fluorinated monoclinic ZrO2(001), with 7.5 bridging F per nm², after adsorbing 5.6 HF per nm², 1.07 nm² cell | r2SCAN+rVV10 (remark: a rebuilt layer, which a real surface needn't reach; from a provisional projection) | avg. ICOHP (O–Zr back bonds, intact), before modification, surface O binding 1 added H: -6.78 eV | post-modification mean ICOHP of surviving back bonds to Zr at surface O bonded to 1 added H: -4.42 eV